Simulation summary

When gaseous ZrF4(PH3)⁻ (doublet, in loosely held pieces, anion of: tetrafluoro(phosphine)zirconium) is calculated with ωB97X-D3(BJ), the Zr Hirshfeld charge is 0.49 e, the Hirshfeld charge q(F) per atom is -0.35 e, the Hirshfeld spin population on the Zr atom is 0.91 and the Hirshfeld spin population on each F atom is 0.02.

We ran ωB97X-D3(BJ) on gaseous ZrH(iPr)3⁺ (doublet, rearranged, cation of: hydridotriisopropylzirconium) and found that its Zr Hirshfeld charge is 0.49 e and its Hirshfeld spin population on the Zr atom is 0.11.